Simulation summary

## BaSn4Te5 (space group Immm)
r2SCAN+rVV10 results
hole effective mass along the b axis: 0.087 m_e
a-axis hole effective mass: 0.13 m_e
effective mass of holes in the c direction: 0.25 m_e

## CsZnPuSe3 (space group Cmcm)
HSE06 hybrid DFT results
theoretical smallest direct gap: 2.26 eV

## C36H44 (space group P-1)
r2SCAN+rVV10 results
45 component of the elastic stiffness tensor in Voigt notation: 0.5 GPa
46 component of the elastic stiffness tensor in Voigt notation: 3.1 GPa
56 component of the elastic stiffness tensor in Voigt notation: 0.2 GPa

## Y2GaSnGe (space group Pmmn)
r2SCAN meta-GGA results
5s-projected electron count per Sn site in the occupied bands: 1.3
occupied Sn 5s band center relative to the Fermi level: -7.40 eV
5p-projected electron count per Sn site in the occupied bands: 2.6
occupied Sn 5p band center relative to the Fermi level: -2.98 eV
4s-projected electron count per Ge site in the occupied bands: 1.4
occupied Ge 4s band center relative to the Fermi level: -8.47 eV